Q: What does LDA give for Ni₂Pd₃AuZn₆ in I4mm (remark: doubtful: it includes the strain energy of another functional's geometry)?
A: The excess enthalpy over a mechanical mixture of P4/mmm NiAu₂Zn₃ and P4/mmm NiPd₂Zn₃ is -5.157 meV/atom.

Q: What does LDA give for NiPdAuZn3 in I4/mmm (remark: doubtful: it includes the strain energy of another functional's geometry)?
A: The excess enthalpy over a mechanical mixture of P4/mmm NiAu₂Zn₃ and P4/mmm NiPd₂Zn₃ is -5.679 meV/atom.